Calculated properties

As at the O position (As_O) in YLaO3 [P-6m2, hexagonal] (1 out of 18) was studied in LDA, where its net spin moment of the cell equals 1 μB and its largest spin moment on one atom equals 0.321 μB.
Within r2SCAN, a neutral Rh antisite on the Na site (Rh_Na) (site 2 of 2) in RhLiNa2Cl6 [R3, rhombohedral] (30-atom host supercell) is found to have a net spin moment of the cell of 2 μB and a largest spin moment on one atom of 0.788 μB.
Within r2SCAN, Ge at the As position (Ge_As) (site 2 of 6) in Al2InAs3 [P3m1, trigonal] (1 out of 24) (remark: doubtful: the moment doesn't fit the electron count, so bands are partly filled on this k-mesh) is found to have a net spin moment of the cell of 0.559 μB and a largest spin moment on one atom of 0.054 μB.
Within r2SCAN, a neutral In monovacancy (V_In) (site 2 of 2) in Ga2In3N5 [Imm2, orthorhombic] (30-atom host supercell) is found to have a net spin moment of the cell of 3 μB and a largest spin moment on one atom of 0.708 μB.
Bi at the Co position (Bi_Co) in B2 CoTi [Pm-3m, cubic] (1 out of 16) was studied in PBEsol (remark: doubtful: two programs disagree under PBEsol), where its net spin moment of the cell equals 9.067 μB.
A neutral Mn self-interstitial (Mn_i) in Cr2MnS4 [P-1, triclinic] (28-atom host supercell) was studied in r2SCAN (remark: doubtful: the moment doesn't fit the electron count, so bands are partly filled on this k-mesh), where its net spin moment of the cell equals 3.329 μB and its largest spin moment on one atom equals 4.100 μB.
Within PBEsol, a neutral As vacancy (site 3 of 5) in In2Ga4PAs5 [Cm] (36-atom cell) (remark: doubtful) is found to have a net spin moment of the cell of 0.209 μB and a largest spin moment on one atom of 0.014 μB.
Within BLYP, Nb at the vanadium position (Nb_V) in VCaO2 [C2/m, monoclinic] (1 out of 8) (remark: doubtful: the moment doesn't fit the electron count, so bands are partly filled on this k-mesh) is found to have a net spin moment of the cell of 1.476 μB and a largest spin moment on one atom of 2.389 μB.
W at the Te position (W_Te) in InSiTe3 [P-31m, trigonal] (1 out of 18) was studied in mBJ (remark: doubtful: the moment doesn't fit the electron count, so bands are partly filled on this k-mesh), where its net spin moment of the cell equals 0.795 μB and its largest spin moment on one atom equals 0.843 μB.
I at the S position (I_S) (next to 3 Zr) in ZrHfSSe3 [P3m1, trigonal] (1 out of 6) was studied in rVV10 (remark: doubtful: the moment doesn't fit the electron count, so bands are partly filled on this k-mesh), where its net spin moment of the cell equals 0.544 μB and its largest spin moment on one atom equals 0.089 μB.
Within PBEsol, Cd at the Al position (Cd_Al) in AlCrF6 [R-3, rhombohedral] (1 out of 4) is found to have a net spin moment of the cell of 11 μB and a largest spin moment on one atom of 2.479 μB.
Li at the Si position (Li_Si) in CuSiO3 [Pmma, orthorhombic] (x_Li = 12.5%) was studied in optB86b-vdW+U (remark: not the ground state), where its net spin moment of the cell equals 7.083 μB and its largest spin moment on one atom equals 0.769 μB.
Within r2SCAN+rVV10, a neutral Ni antisite on the Ti site (Ni_Ti) (site 2 of 2) in Ni4Ti3As4 [I-42m, tetragonal] (33-atom host supercell) is found to have a net spin moment of the cell of 2.002 μB and a largest spin moment on one atom of 0.969 μB.
A neutral Ru monovacancy (V_Ru) in FeRuSr2O6 [C2/m, monoclinic] (40-atom host supercell) was studied in r2SCAN+rVV10, where its net spin moment of the cell equals 23.96 μB and its largest spin moment on one atom equals 3.059 μB.
Al at the Ta position (Al_Ta) in Ta2SrBa3O9 [P-3m1, trigonal] (1 out of 4) was studied in PBEsol, where its net spin moment of the cell equals 2 μB and its largest spin moment on one atom equals 0.481 μB.
Sb substituting for Si in SiSTe [P-1] (1 in 12) was studied in vdW-DF-cx (remark: doubtful), where its net spin moment of the cell equals 0.056 μB and its largest spin moment on one atom equals 0.015 μB.
Within HSE06, a neutral Mn monovacancy (V_Mn) in Ti2MnO4 [I4_1/amd, tetragonal] (28-atom host supercell) (remark: doubtful) is found to have a net spin moment of the cell of 9.001 μB and a largest spin moment on one atom of 4.467 μB.
Ti substituting for Ru in RuAl2 [Fddd] (1 in 8) was studied in HLE17, where its net spin moment of the cell equals 3.906 μB and its largest spin moment on one atom equals 1.722 μB.
Within BLYP, Sn at the P position (Sn_P) in chalcopyrite MgGeP2 (1 out of 16) is found to have a net spin moment of the cell of 0.998 μB and a largest spin moment on one atom of 0.387 μB.
Within r2SCAN+rVV10, a neutral N antisite on the S site (N_S) in NiC2N2S2 [C2/m, monoclinic] (42-atom host supercell) is found to have a net spin moment of the cell of 11 μB and a largest spin moment on one atom of 1.492 μB.
A neutral In-on-As antisite (site 1 of 5) in In4Al2As5Sb [P3m1] (36-atom cell) was studied in vdW-DF2, where its net spin moment of the cell equals 0.000 μB and its largest spin moment on one atom equals 0.000 μB.
Ca at the Ta position (Ca_Ta) in TaLaBa2O6 [R-3, rhombohedral] (1 out of 4) was studied in PBEsol, where its net spin moment of the cell equals 3 μB and its largest spin moment on one atom equals 0.376 μB.
Sc at the Nb position (Sc_Nb) in Co2Nb [Fd-3m, cubic] (1 out of 8) was studied in HSEsol (remark: doubtful), where its net spin moment of the cell equals 31.32 μB and its largest spin moment on one atom equals 2.170 μB.
Hg at the In position (Hg_In) (site 1 of 3) in GaIn3Sc2N6 [P3m1, trigonal] (1 out of 9) was studied in LDA (remark: doubtful), where its net spin moment of the cell equals 0.376 μB and its largest spin moment on one atom equals 0.036 μB.
Within r2SCAN, a neutral Ag monovacancy (v_Ag) in VAgF6 [R-3, rhombohedral] (32-atom host supercell) is found to have a net spin moment of the cell of 1 μB and a largest spin moment on one atom of 0.262 μB.
P at the O position (P_O) (site 2 of 2) in orthorhombic ZrSrO3 [Pnma, orthorhombic] (x_P = 4.17%) was studied in BEEF-vdW, where its net spin moment of the cell equals 1 μB and its largest spin moment on one atom equals 0.327 μB.
Nb substituting for Sc in delafossite ScCuO2 [R-3m] (1 in 7) was studied in MGGAC (remark: doubtful), where its net spin moment of the cell equals 2.008 μB and its largest spin moment on one atom equals 1.350 μB.
Within LC-ωPBE, Sn at the Sb position (Sn_Sb) in Ba3Sb2P [P-62m, hexagonal] (x_Sn = 25%) is found to have a net spin moment of the cell of 1 μB and a largest spin moment on one atom of 0.253 μB.
Within r2SCAN, Lu substituting for Ag in AgBC4N4 [P-43m] (1 in 4) is found to have a net spin moment of the cell of 2 μB.
Within BEEF-vdW, Si at the Bi position (Si_Bi) (site 2 of 3) in nevskite (BiSe) [P-3m1, trigonal] (x_Si = 5.56%) (remark: doubtful: the moment doesn't fit the electron count, so bands are partly filled on this k-mesh) is found to have a net spin moment of the cell of 0.767 μB and a largest spin moment on one atom of 0.089 μB.
Within AM05, a neutral Mo vacancy (site 1 of 2) in La3MoO6 [R-3] (40-atom cell) (remark: not the ground state) is found to have a net spin moment of the cell of 6 μB and a largest spin moment on one atom of 1.981 μB.
Within r2SCAN+rVV10, Ti at the Bi position (Ti_Bi) in BiLi2CsBr6 [R-3, rhombohedral] (1 out of 4) is found to have a net spin moment of the cell of 1 μB and a largest spin moment on one atom of 0.934 μB.